Task: estimate the HSE06-D3(BJ)//r2SCAN+rVV10 result for the reaction In* + 3 F* + 2 H2(g) → In vacancy + InH2F(g) + 2 HF(g) at a top In atom (originally bonded to 6 F) on InF3 (01-12) (simulation cell with a 1.17 nm² cross-section parallel to the surface) (remark: r2SCAN+rVV10 missed its lab check on which materials etch).
Answer: ΔE_rxn per atom removed (overall reaction) 5.10 eV